Simulation summary

formula & method & remark & result \\
\hline
the reaction cyclo[CCCHCHCHCH]* + O* → cyclo[CCCCHCHCH]* + OH* on Rh(100) & harmonic transition-state theory on r2SCAN+rVV10//rev-vdW-DF2 & the same calculation in rev-vdW-DF2 missed its lab check on barriers & log10 of the forward rate constant in s⁻¹ at 200 °C, per site at unit coverages -0.1; log10 of the forward rate constant in s⁻¹ at 300 °C, per site at unit coverages 2.1; log10 of the forward rate constant in s⁻¹ at 400 °C, per site at unit coverages 3.7; lg(k_rev/s⁻¹) at 300 °C, site-normalised, unit coverages 12.2 \\
CHCHCCHCCH* dissociation to CHCHCCHCC* + H* at the (100) surface of iridium & harmonic transition-state theory on RPBE//rev-vdW-DF2 & - & log10 of the forward rate coefficient in s⁻¹ at 200 °C 4.1; log10 of the forward rate coefficient in s⁻¹ at 300 °C 5.7; log10 of the forward rate coefficient in s⁻¹ at 400 °C 6.9; lg(k_rev/s⁻¹) at 300 °C, site-normalised, unit coverages 6.4 \\